Calculated properties

Calculations on CaCu5-type ThIr5(0001) on zinc-blende AlSb(100), fit 3 with r2SCAN+rVV10 yield a minimum interfacial distance of 2.40 angstrom and an interface dipole barrier of 0.126 eV. With r2SCAN+rVV10, we obtain for a (1 0 0) slab of NaCl-type ScAs a surface energy σ of 0.92 J m⁻². Calculations on tetragonal SnO2(100) on a tetragonal PdS(101) substrate with r2SCAN+rVV10 with HSE06 band edges yield a VBO (SnO2 − PdS) of -1.93 eV and a CBO (SnO2 − PdS) of 0.0428 eV. Calculations on Fm-3m SrF2(110) on Pnma K2SO4(100), fit 2 with r2SCAN+rVV10 yield an ideal work of separation of 0.546 J m⁻², a minimum interfacial distance of 2.42 angstrom and an interface dipole barrier of 0.724 eV. Calculations on an orthorhombic Hf3AlN(001)/cubic C(111) Schottky contact with r2SCAN+rVV10 with HSE06 band edges (remark: this method failed a lab check: a barrier's change between two metals on one substrate) yield an electron injection barrier of 4.07 eV and a hole injection barrier of 1.23 eV. With r2SCAN+rVV10 with HSE06 band edges, we obtain for P43212 ZnP2(001) on P-3m1 Nd2O3(01-11) (remark: 4f levels left out) a VBO (ZnP2 − Nd2O3) of 1.69 eV and a CBO (ZnP2 − Nd2O3) of -1.45 eV. Calculations on hexagonal BeO(10-10) on a delafossite CuCrO2(11-20) substrate with r2SCAN+rVV10 with HSE06 band edges yield a VBO (BeO − CuCrO2) of -2.88 eV and a CBO (BeO − CuCrO2) of 3.45 eV. With r2SCAN meta-GGA, we obtain for KZr2N3 (P-3m1) a D_calc of 5.12 g/cc, an energy above the convex hull of competing phases of -128 meV per atom and an energy of cohesion of 5.98 eV atom⁻¹.